Calculated properties

r²SCAN+rVV10 predicts that perovskite LaLuO3 ((111) film at 0% biaxial strain, space group Pnma) (remark: not checked against measurements) has an effective coordination number of Lu of 6, a largest displacement of Lu from its ideal site of 0.00 Å and a largest displacement of O from its ideal site of 0.72 Å. r²SCAN+rVV10 predicts that lutetium-doped tetragonal HfO2 (space group P42/nmc) with Lu on 6.25% of its cation sites and compensating vacancies on 1.56% of its O sites (+2% biaxial strain relative to the polar phase's (001) plane, lowest-energy orientation for this phase, one Hf30Lu2O63 SQS cell) (remark: the tetragonal cell is distorted, and is tetragonal only on average) has an effective coordination number of Lu of 7.2, a mean bond length of Lu of 2.293 Å, an effective coordination number of Hf of 6.2, a mean bond length of Hf of 2.117 Å, an effective coordination number of O of 3.2 and a mean bond length of O of 2.125 Å.